Calculated properties

HSE06+SOC run on trigonal ZnMgSe2 in P3m1, uniaxial strain ∥ [1-100]: +1% finished: computed band gap = 2.46 eV
DFT (PBEsol) run on L12 NiFe3, uniaxial strain ∥ [001]: +1% finished: volume = 10.6 Å³ per atom
LAK run on Pt in Fm-3m finished: bulk modulus = 210 GPa [lab value: bulk modulus = 282.7 GPa (298 K)]
rev-vdW-DF2 run on laitakarite (Bi4Se3) in R-3m finished: formation energy = -0.28 eV per atom